Simulation summary

detailed balance with unit sticking on rev-vdW-DF2 gives CH4 on the Ni/Si-terminated NiSi(010) surface (b < a < c setting) (remark: this method missed its lab check on binding energies) a log10 of the desorption rate constant in s⁻¹ (200 °C) of 11.4, a log10 of the desorption rate constant in s⁻¹ (300 °C) of 11.5 and a log10 of the desorption rate constant in s⁻¹ (400 °C) of 11.5.